| Formula | Symmetry | System | Method | Remark | Result |
|---|---|---|---|---|---|
| Pt$_{4}$Ni$_{3}$Al$_{2}$ | C2/m | Au$_\text{Pt}$ (next to 4 Al, 4 Ni and 4 Pt), 1 of 16 replaced | SevenNet-0 (machine-learned potential) | - | substitution energy 0.83 eV |
| HgZn$_{2}$Te$_{3}$ | Imm2 | (010) surface plane, slab thickness = 13.2 Å | HISS+SOC | - | theoretical band gap 1.87 eV |
| LaYFe$_{2}$CGe$_{2}$ | Cm | H$_\text{i}^{0}$, pure-element reservoirs, 28-atom supercell | MACE-MPA-0 (machine-learned potential) | - | defect formation energy -0.33 eV |
| AgIn5 | Cmmm | (010) surface, 6.5 Å film | DFT-PBEsol | - | surface energy 0.46 J/m2 |
| Y$_{8}$Si$_{3}$Ge$_{5}$O$_{28}$ | P1 | - | DFT-r2SCAN | doubtful: the cell isn't fully relaxed | energy of formation -3.10 eV/atom |
| NiAu$_{2}$In | P4/mmm | V$_\text{Ni}^{0}$, 32 atoms per supercell | DFT-PBEsol | - | density of states within about 0.4 eV of the Fermi level 0.453 states/eV per atom |
| MoNi$_{2}$Si$_{3}$ | Pmc2$_{1}$ | V$_\text{Ni}^{0}$ (next to 3 Mo, 2 Ni and 5 Si), pure-element reservoirs, 24-atom supercell | DFT-PBEsol | - | defect formation energy 2.10 eV |
| La$_{4}$Pd$_{3}$Ag | Pmm2 | - | DFT-HSE06 | - | density of states within about 0.4 eV of the Fermi level 0.685 states/eV per atom |